Calculated properties

r2SCAN+rVV10 gives Sn-doped orthorhombic Pbcn Hf0.5Zr0.5O2 with 12.5% of cation sites doped (zero stress, one Hf14Zr14Sn4O64 special quasirandom structure (SQS)) a mean Bader net atomic charge on tin of 2.62 e, a mean Bader net atomic charge on hafnium of 2.74 e, a mean Bader net atomic charge on zirconium of 2.71 e and a mean Bader net atomic charge on oxygen of -1.35 e.
r2SCAN+rVV10 predicts that polar orthorhombic (space group No. 29) HfO2 with Sn on 3.12% of cation sites and uncompensated V_O on 3.12% of the O sublattice (zero stress, one Hf31SnO62 special quasirandom structure (SQS)) has a mean Bader net atomic charge on tin of 0.47 e, a mean Bader net atomic charge on hafnium of 2.72 e and a mean Bader net atomic charge on oxygen of -1.37 e.
r2SCAN+rVV10 gives polar orthorhombic (Pca21) HfO2 with Sn on 18.8% of the cation sites (stress-free, one quasi-random Hf26Sn6O64 cell) a mean Bader net atomic charge on tin of 2.60 e, a mean Bader net atomic charge on hafnium of 2.73 e and a mean Bader net atomic charge on oxygen of -1.35 e.
r2SCAN+rVV10 predicts that the P21/c monoclinic phase of HfO2 with Sn dopants occupying 6.25% of cation sites (epitaxial constraint: polar phase (111), biaxial strain -2%, orientation of lowest energy for this phase, 1 SQS, Hf30Sn2O64) (remark: the monoclinic phase is strongly distorted) has a mean Bader net atomic charge on tin of 2.61 e, a mean Bader net atomic charge on hafnium of 2.73 e and a mean Bader net atomic charge on oxygen of -1.36 e.
r2SCAN+rVV10 predicts that polar orthorhombic (space group No. 29) ZrO2 with Sn on 3.12% of cation sites and uncompensated V_O on 1.56% of the O sublattice (zero stress, one Zr31SnO63 special quasirandom structure (SQS)) has a mean Bader net atomic charge on tin of 1.47 e, a mean Bader net atomic charge on zirconium of 2.69 e and a mean Bader net atomic charge on oxygen of -1.34 e.
r2SCAN gives amorphous Sn-Zn-O (Sn:Zn = 1:2) (remark: a learned potential made the glass; not checked against measurements) a mean q_Bader(Sn) of 2.53 e, a mean q_Bader(Zn) of 1.32 e and a mean q_Bader(O) of -1.29 e.
r2SCAN+rVV10 gives monoclinic (P21/c) Hf0.5Zr0.5O2 with Sn on 6.25% of the cation sites and uncompensated vacancies on 3.12% of the O sites (stress-free, one quasi-random Hf15Zr15Sn2O62 cell) a mean Bader net atomic charge on tin of 1.45 e, a mean Bader net atomic charge on hafnium of 2.71 e, a mean Bader net atomic charge on zirconium of 2.67 e and a mean Bader net atomic charge on oxygen of -1.35 e.